DFT results

* Ti2Fe4AlGa [P4/mmm, tetragonal], 1/1 superlattice: PBEsol+DMFT largest lasting moment of a d shell in the paramagnet 0.352 μB, largest instantaneous moment of a d shell 1.708 μB, mass enhancement of the quasiparticles 1.474
* Pt2Rh2CuAl3 [Pmm2, orthorhombic], 2/2 superlattice: PBEsol+DMFT largest lasting moment of a d shell in the paramagnet 0.054 μB, largest instantaneous moment of a d shell 1.127 μB, mass enhancement of the quasiparticles 1.049
* Sc4ZrTiO2 [P-3m1, trigonal], 2/2 superlattice: PBEsol+DMFT largest lasting moment of a d shell in the paramagnet 0.213 μB, largest instantaneous moment of a d shell 1.689 μB, mass enhancement of the quasiparticles 1.065
* Nb2C (diniobium carbide) [P-3m1, trigonal]: PBEsol+DMFT largest lasting moment of a d shell in the paramagnet 0.079 μB, largest instantaneous moment of a d shell 1.682 μB, mass enhancement of the quasiparticles 1.078
* MnFePt2Ni4 [P-4m2, tetragonal], 2/2 superlattice: PBEsol+DMFT largest lasting moment of a d shell in the paramagnet 3.633 μB, largest instantaneous moment of a d shell 3.785 μB
* ScTiRuCo [P4mm]: PBEsol+DMFT largest lasting moment of a d shell in the paramagnet 0.244 μB, largest instantaneous moment of a d shell 1.575 μB, mass enhancement of the quasiparticles 1.390
* CrFeIr2 [Pmm2]: PBEsol+DMFT largest lasting moment of a d shell in the paramagnet 0.458 μB, largest instantaneous moment of a d shell 2.031 μB, mass enhancement of the quasiparticles 1.385
* CaMnO2 [Pmmn, orthorhombic], 2/2 superlattice: PBEsol+DMFT largest lasting moment of a d shell in the paramagnet 4.859 μB, largest instantaneous moment of a d shell 4.873 μB
* SrIrRhB2 [P2/c], 2 + 2 superlattice: PBEsol+DMFT largest lasting moment of a d shell in the paramagnet 0.040 μB, largest instantaneous moment of a d shell 1.201 μB, mass enhancement of the quasiparticles 1.020
* Ti3Al [P63/mmc]: PBEsol+DMFT largest lasting moment of a d shell in the paramagnet 0.162 μB, largest instantaneous moment of a d shell 1.671 μB, mass enhancement of the quasiparticles 1.229
* NaFeF3 (sodium iron trifluoride) [Cmcm, orthorhombic]: PBEsol+DMFT largest lasting moment of a d shell in the paramagnet 3.916 μB, largest instantaneous moment of a d shell 3.927 μB
* Mn4Al2InGa [P4/mmm, tetragonal], 2/2 superlattice: PBEsol+DMFT largest lasting moment of a d shell in the paramagnet 2.802 μB, largest instantaneous moment of a d shell 3.128 μB